reaction Co(iPr-amd)2* → Co(iPr-amd)* + iPr-amd* on Si-terminated CoSi2(111) precovered with 4.0 I per nm², 1.49 nm² cell, iPr-amd: N,N'-diisopropylacetamidinate
functional: rev-vdW-DF2
remark: this method missed its lab check on clean surfaces' barriers; a lower path may have been missed; any barrier to entering the layer is left out
ETS − E(gas-phase reactant): 0.03 eV

hydroxylated α-Al2O3(1-102) surface with 4.1 terminal and 4.1 bridging OH groups per nm², band of the Al-O stretch of O bonded to three Al and Hf (mixed with the Al-O stretch of OH bonded to Al; one mode per cell) at the reacting site after the step O-H* + HfCl4 → O-HfCl3* + HCl, 1.2 nm² supercell
functional: rev-vdW-DF2
remark: the product may have lower forms
average bond length for the stretching mode: 1.885 angstrom

reaction Mo(C6H6)2* + O* → Mo(cyclo[CCHCHCHCHCH])(C6H6)* + OH* on Mo(321) precovered with 10.8 O per nm², 1.67 nm² surface supercell
functional: RPBE//rev-vdW-DF2
remark: includes a transfer of charge that depends on the cell, and is probably overstated; an adsorbed state may be short-lived; it may split as it lands; the barrier may be too high, as the path starts above the reactants' lowest state
reaction barrier referenced to the separately adsorbed reactants: 3.79 eV

amorphous gallium-zinc oxide (5:1 Ga:Zn), Ga atom (bonded to 4 O; 2.93 Å from the defect) at an O vacancy holding one H (charge +1; as H on metal; the missing O was bonded to 2 Ga and 1 Zn; nearest metals Ga at 1.8 Å, Ga at 2.2 Å, Zn at 2.4 Å, Ga at 2.9 Å and Ga at 3.1 Å)
functional: HSE06 on r2SCAN geometries
remark: such values missed their lab check; a learned potential made the glass
⁷¹Ga C_Q: 14.8 MHz

OH-terminated α-cristobalite SiO2(101) with 4.9 single Si-OH groups per nm², band of the antisymmetric C-H stretch of CH3 bonded to N (the lower in wavenumber of 2 such; one mode per cell) at the reacting site after the step O-HfCl3* + MeNH2 → O-HfCl2(NHMe)* + HCl (earlier: HfCl4 binds at O-H and loses Cl as HCl), 1.6 nm² supercell
functional: rev-vdW-DF2
remark: such values missed their lab check in r2SCAN+rVV10; the product may have lower forms
harmonic frequency: 2986 1/cm

ZrO2 (polar orthorhombic Pca2₁) doped with Er on 6.25% of the cation sublattice and charge-balanced by vacancies on 1.56% of O sites, εxx = εyy = -2% referred to the polar phase's (111) plane, this phase's own lowest-energy orientation, one SQS realization, Zr30Er2O63
functional: r2SCAN+rVV10
CN_eff(Er): 6.4
mean bond length around Er: 2.235 angstrom
CN_eff(Zr): 6.7
mean bond length around Zr: 2.131 angstrom
CN_eff(O): 3.4
mean bond length around O: 2.134 angstrom

bare wurtzite ZnO(10-10) after O → 2 F substitution at 4.5 nm⁻², recoil ejection of ZnF from the surface, ZnF with its bridging ligands kicked collectively along the outward normal, 1 Zn–O + 4 Zn–F + 1 F–Zn bonds to the surface, Zn depth 0.88 Å below the top atom, cell area 1.34 nm², 0 K
functional: r2SCAN
initial length of the Zn–O bond to the surface: 2.27 angstrom
pre-kick mean Zn-F bond length to the surface: 2.07 angstrom
initial length of the F–Zn bond to the surface: 1.94 angstrom
intragroup Zn-F bond length before the kick: 1.97 angstrom
Σq_Bader of the group before the kick: 0.74 e
net Bader charge of the kicked zinc atom prior to recoil: 1.49 e

wurtzite GaN (P63mc), Fe on Ga's site next to S on N's site, charge 0, Cs symmetry
functional: r2SCAN
mean S–Ga distance (defect S to 3 Ga neighbours): 2.234 angstrom
total spin magnetic moment: 4 μ_B